Computed values

| compound | symmetry | functional | result |
|---|---|---|---|
| AuHf₂Ru | P4/mmm, #123 | r2SCAN | L* value 73; a* coordinate in CIELAB color space 4; b* coordinate in CIELAB colour space 7; chroma in the CIE L*a*b* colour space 8 |
| AlO₆VY₂ | P2₁/c, #14 | r²SCAN+U | largest magnetic moment from the spin density integrated over an atomic sphere 1.50 μB; energy of the lowest competing magnetic order relative to the lowest altermagnetic order -0.6 meV per magnetic atom |
| Mg3WO6 | P21/c | HSE06 | calculated band gap Eg 4.66 eV |
| La₄Mg₂Y | R-3m, #166 | r2SCAN | unscreened intraband plasma energy 2.67 eV; lowest bare plasma energy over all polarisations 2.39 eV; ħω of the lowest plasmon 10.30 eV; plasmonic quality factor −ε1/ε2 at 633 nm 0.58; absorptance averaged over the solar spectrum in the opaque limit 34 %; light transmittance τv of a 10 nm layer 24 % |